Simulation summary

| Compound | Space group | Case | Method | Result |
|---|---|---|---|---|
| antifluorite Na2S | Fm-3m | - | rVV10 | computed band gap 2.36 eV |
| As2 Ba1 Ir1 Ni1 | I-4m2, tetragonal | - | SevenNet-0 (machine-learned potential) | bulk modulus 63 GPa |
| Ga4 Hf1 Sb4 Sc3 | I4mm, tetragonal | on the lattice of HfTi3Ga4Sb4 | HISS | computed band gap 0.00 eV |
| Cu1 Ni1 Pt1 W1 | I-4m2, tetragonal | - | HSE | density of states within about 0.2 eV of the Fermi level 0.516 states/eV per atom; mean Fermi velocity 3.884 10⁵ m/s |